Simulation summary

BaTiGe2O7 [C2], at 300 K by r2SCAN → κ_lat 3.2 W m⁻¹ K⁻¹, isotopically pure lattice thermal conductivity 3.2 W m⁻¹ K⁻¹, κL at 100 nm grain size 2.7 W m⁻¹ K⁻¹, lattice thermal diffusivity (D_lat) 1.4 mm²/s, volumetric heat capacity at constant volume 2.32 MJ/(m³ K), anharmonic phonon line width in % of frequency (heat-capacity-weighted average) 2.5
In2Ir4EuGe4 [I-42m], T/K = 600 by r2SCAN → κ_lat 1.8 W m⁻¹ K⁻¹, isotopically pure lattice thermal conductivity 1.8 W m⁻¹ K⁻¹, κL at 100 nm grain size 1.4 W m⁻¹ K⁻¹, lattice thermal diffusivity (D_lat) 0.84 mm²/s, volumetric heat capacity at constant volume 2.14 MJ/(m³ K), anharmonic phonon line width in % of frequency (heat-capacity-weighted average) 4.0
InCdPS [R3m], T/K = 300 by r²SCAN+rVV10 → phonon thermal conductivity along the a axis 18 W m⁻¹ K⁻¹, b-direction phonon thermal conductivity kph 18 W m⁻¹ K⁻¹, phonon thermal conductivity parallel to c 16 W m⁻¹ K⁻¹
CuCrZrS4 [Cm], at 300 K by r2SCAN → phonon thermal conductivity along the a axis 2.3 W m⁻¹ K⁻¹, b-direction phonon thermal conductivity kph 4.6 W m⁻¹ K⁻¹, phonon thermal conductivity parallel to c 3.1 W m⁻¹ K⁻¹
ScRbO2 [R-3m], T/K = 600 by r2SCAN → κ_lat 4.0 W m⁻¹ K⁻¹, isotopically pure lattice thermal conductivity 4.0 W m⁻¹ K⁻¹, κL at 100 nm grain size 3.3 W m⁻¹ K⁻¹, lattice thermal diffusivity (D_lat) 1.5 mm²/s, volumetric heat capacity at constant volume 2.70 MJ/(m³ K), anharmonic phonon line width in % of frequency (heat-capacity-weighted average) 6.0
Sc2TeSe2 [Immm], at 600 K by r²SCAN+rVV10 → κ_lat 3.0 W m⁻¹ K⁻¹, isotopically pure lattice thermal conductivity 3.0 W m⁻¹ K⁻¹, κL at 100 nm grain size 2.1 W m⁻¹ K⁻¹, lattice thermal diffusivity (D_lat) 2.0 mm²/s, volumetric heat capacity at constant volume 1.54 MJ/(m³ K), anharmonic phonon line width in % of frequency (heat-capacity-weighted average) 4.9
Pt2Co2O7 [Fd-3m], T/K = 300 by r²SCAN+U (remark: metallic, and in good metals electrons carry most of the heat; the lattice part leaves out scattering by electrons, so may be too high) → κ_lat 6.6 W m⁻¹ K⁻¹, isotopically pure lattice thermal conductivity 6.6 W m⁻¹ K⁻¹, κL at 100 nm grain size 4.6 W m⁻¹ K⁻¹, lattice thermal diffusivity (D_lat) 2.2 mm²/s, volumetric heat capacity at constant volume 3.00 MJ/(m³ K), anharmonic phonon line width in % of frequency (heat-capacity-weighted average) 2.9
SnPtSe [Pca2_1], T/K = 600 by r2SCAN → κ_lat 4.7 W m⁻¹ K⁻¹, isotopically pure lattice thermal conductivity 4.8 W m⁻¹ K⁻¹, κL at 100 nm grain size 3.0 W m⁻¹ K⁻¹, lattice thermal diffusivity (D_lat) 2.4 mm²/s, volumetric heat capacity at constant volume 1.95 MJ/(m³ K), anharmonic phonon line width in % of frequency (heat-capacity-weighted average) 1.0